Computed values

Calculations on Cs8BaTi2O9 [P-1, triclinic] with r2SCAN yield a formation energy of -2.22 eV atom⁻¹. Calculations on the (0001) face of PbSnO3 (lead metastannate) [R-3, rhombohedral] with the study of adsorption in HSE06+D4 (starting from r²SCAN's structures) (remark: at this coverage) yield an energy of adsorption of hydrogen from D4-corrected HSE06 of 1.27 eV. With r²SCAN+rVV10, we obtain for Bi4InTe7 [P-3m1, trigonal] an elongation of the Wulff shape of 1, an equilibrium morphology flatness of 2.54, a surface area fraction of the dominant form on the equilibrium crystal shape of 51 %, an area-averaged γ of the equilibrium crystal shape (ECS) of 0.29 J/m^2, an E_f of a 5 nm nanoparticle of -0.184 eV atom⁻¹ and an equilibrium morphology sphericity of 0.80. With PBEsol, we obtain for Ti5Hg3B4CN [P3m1, trigonal] a calculated density of 8.83 g/cc, an energy above the lowest-energy combination of other phases of 30 meV per atom and a DOS(E_F) of 0.38 per eV per atom. With r2SCAN, we obtain for Ba2Pd6Si [R-3m, rhombohedral] a net magnetic moment μ of 0.00 Bohr magnetons per atom. Calculations on MgCu2Si2 [I4/mmm, tetragonal] with r2SCAN yield a net magnetic moment μ of 0.00 Bohr magnetons per atom. Calculations on Zr2NbC3 [C2/m, monoclinic] with r2SCAN yield an average volume per atom of 12.4 Å³ per atom. Calculations on Cs3Li2CuTe3 [Pmmn, orthorhombic] with HSE06+D3 yield a calculated energy gap of 2.22 eV.